DFT results

Tm2Te4O11 in C2/c was studied in HSE06 (remark: 4f levels left out), where its calculated Eg^dir equals 4.70 eV, its calculated band gap with SOC equals 4.59 eV and its calculated minimum direct band gap with spin-orbit coupling equals 4.67 eV.
Within r²SCAN, potassium cerium fluoride (K3CeF7) in Cm is found to have a calculated Eg^dir of 3.32 eV.
Within HSE06, sodium scandium rhodium oxide (Na3ScRh2O6) in C2/m is found to have a calculated Eg^dir of 3.56 eV and a calculated band gap with SOC of 3.51 eV.
Within HSE06, potassium silver nickel chloride (K2Ag2NiCl6) in C2/m is found to have a calculated Eg^dir of 3.73 eV.